DFT results

[r2SCAN+rVV10] GaAl5SbAs5 [Pmm2, #25] (remark: doubtful: it includes the strain energy of another functional's geometry): formation enthalpy = -0.51 eV atom⁻¹